{"formula": "Cr3 Cu2 Sb1 Se8", "sg": "R-3m, #166", "case": "O_{i}^× defect, 28-atom cell, from the pure elements", "xc": "GGA-PBEsol", "formation enthalpy [eV]": -0.24}
{"formula": "Ga5 In1 P6", "sg": "Pmm2, #25", "case": "v_{P}^× defect (site 1 of 4), 24-atom cell, from the pure elements", "xc": "GGA-PBEsol", "remark": "doubtful", "formation enthalpy [eV]": 3.37}
{"formula": "ordered Ba0.5Ca0.5N2", "sg": "C2, #5", "case": "Ca_{Ba}^× defect, 24-atom cell, from the pure elements", "xc": "r²SCAN", "formation enthalpy [eV]": 0.34}
{"formula": "Pt3 S1 Se7 Sn1", "sg": "P3m1, #156", "case": "O_{i}^× defect, 48-atom cell, from the pure elements", "xc": "r2SCAN+D3(BJ)", "formation enthalpy [eV]": -0.40}
{"formula": "YSc3In3N7", "sg": "Cm", "case": "neutral In vacancy (site 1 of 3), 42-atom cell, from the pure elements", "xc": "GGA-PBEsol", "remark": "doubtful", "formation enthalpy [eV]": 4.99}
{"formula": "Al3 Ga1 In4 P8", "sg": "Pm, #6", "case": "v_{Al}^× defect (site 1 of 3), 32-atom cell, from the pure elements", "xc": "r2SCAN+rVV10", "formation enthalpy [eV]": 5.06}
{"formula": "Mo2 Re2 S7 Se1", "sg": "Pm, #6", "case": "Se_{i}^× defect, 24-atom cell, from the pure elements", "xc": "r2SCAN+D3(BJ)-ATM", "remark": "doubtful: the cells may differ in a second way, such as a distortion that only some of them made, so their differences needn't come from the stated change", "formation enthalpy [eV]": 2.74}
{"formula": "TlNiGaF6", "sg": "P312", "case": "neutral Li interstitial, 27-atom cell, from the pure elements", "xc": "r²SCAN", "remark": "doubtful", "formation enthalpy [eV]": -1.00}
{"formula": "Pd1 Pt1 Sn1", "sg": "P31m, #157", "case": "v_{Sn}^× defect (next to 3 Pd and 6 Pt), 27-atom cell, from the pure elements", "xc": "r²SCAN", "formation enthalpy [eV]": 2.42}
{"formula": "ordered Ag7Sn0.5Ge0.5", "sg": "Amm2, #38", "case": "v_{Ag}^× defect (site 5 of 7), 32-atom cell, from the pure elements", "xc": "GGA-PBEsol", "formation enthalpy [eV]": 1.05}
{"formula": "Ca1 P2 Pt4", "sg": "P4_2/mnm, #136", "case": "v_{Pt}^× defect, 28-atom cell, from the pure elements", "xc": "LAK", "remark": "doubtful: it includes the strain energy of another functional's geometry", "formation enthalpy [eV]": 0.09}
{"formula": "Nb5 W3", "sg": "P4/mmm, #123", "case": "v_{W}^× defect (site 1 of 2), 32-atom cell, Nb-rich", "xc": "GGA-PBEsol", "formation enthalpy [eV]": 2.80}